DFT results

| Crystal | Space group | Method | Remark | Result | experimental value |
|---|---|---|---|---|---|
| tetragonal MgZnO2 (magnesium zinc oxide) | I4_1/amd | HSE06 | - | magnetization M 0.00 μ_B/atom | - |
| cubic Na32PdO15 (sodium palladium oxide) | Im-3m | r²SCAN | - | heat of formation -1.24 eV per atom | - |
| tetragonal intermetallic MgAg7 | I4/mmm | phonons alone in PBEsol, at 300 K | - | electron mean free path λ (300 K) 34.4 nm | - |
| Pd5InAl | P4/mmm | r²SCAN | - | volume per atom 16.1 Å^3/atom | - |
| tetragonal LiAgBeF4 (lithium silver beryllium fluoride) | I-4 | r2SCAN+rVV10 | - | density ρ 4.05 g/cm^3; ΔE vs. competing phases 38 meV atom⁻¹; cohesive energy (E_coh) 4.48 eV per atom | - |
| rhombohedral Li2ZnMo2N4 (lithium zinc molybdenum nitride) | R-3m | r²SCAN | - | heat of formation -0.63 eV per atom | - |
| tetragonal AcKPo2 | P4/mmm | r2SCAN+rVV10 | - | volume per atom 38.3 Å^3/atom | - |
| BePdS2 | P-4m2 | r²SCAN | - | off-diagonal share of the lattice thermal conductivity at room temperature from r2SCAN Boltzmann transport 0.0 %; max/min LTC anisotropy at room temperature (DFT-r2SCAN + BTE) 5.42; r2SCAN BTE phonon thermal conductivity κph in the direction of poorest heat conduction at room temperature 7.76 W/m-K; mean phonon Γ/ω at room temperature (r2SCAN BTE) 0.3 %; lattice thermal conductivity along the most conductive direction at room temperature (BTE, r2SCAN) 42.03 W/m-K; r2SCAN BTE mean free path Λ50 at 50% thermal conductivity accumulation at room temperature 87.6 nm | - |
| triclinic Na2W2O7 (sodium tungsten oxide) | P-1 | r2SCAN+rVV10 | - | heat of formation -2.35 eV per atom | Na2W2O7 (Cmce): formation enthalpy -574.8 kcal/mol (298 K) |
| LiRaLaCl6 | P3 | r2SCAN+rVV10 | without LO-TO splitting | highest phonon wavenumber at q = 0 (without LO–TO splitting) 238 cm^-1 | - |
| cubic intermetallic LaLuCo4 | F-43m | a learned potential, at 300 K with vibrations, on a structure that the potential relaxed and DFT didn't | - | finite-temperature volume V at room temperature (MLIP, vibrations included) 15.95 Å^3/atom | - |
| orthorhombic SrLaInTe3 (strontium lanthanum indium telluride) | Imm2 | HSE06 | - | magnetization M 0.00 μ_B/atom | - |